DFT results

Ac2 Cs1 I1 O8 [P2/m] | HSE | calculated least direct gap 4.02 eV | calculated band gap with spin-orbit coupling 3.62 eV | calculated least direct gap with spin-orbit coupling 4.02 eV
Ag2 As1 F5 O1 [Imm2] | r²SCAN | calculated least direct gap 1.92 eV
As6 In2 Sr5 [Pbam] | HSE | calculated least direct gap 0.75 eV | calculated band gap with spin-orbit coupling 0.74 eV
Co1 O6 Pt1 Sn1 [P4<sub>2</sub>nm] | HSE | calculated least direct gap 1.03 eV
silicon monoselenide [C2] | HSE | calculated least direct gap 0.72 eV | calculated band gap with spin-orbit coupling 0.36 eV | calculated least direct gap with spin-orbit coupling 0.72 eV
sodalite-type Na<sub>4</sub>Ga<sub>3</sub>Ge<sub>3</sub>O<sub>12</sub>(BH<sub>4</sub>) | HSE | calculated least direct gap 5.57 eV | calculated band gap with spin-orbit coupling 5.57 eV
O4 Rb4 Sn1 [P-1] | r²SCAN | calculated least direct gap 2.90 eV | calculated band gap with spin-orbit coupling 2.82 eV
Sc2 Se4 Sn1 [Fd-3m] | HSE | calculated least direct gap 1.33 eV | calculated band gap with spin-orbit coupling 1.10 eV | calculated least direct gap with spin-orbit coupling 1.23 eV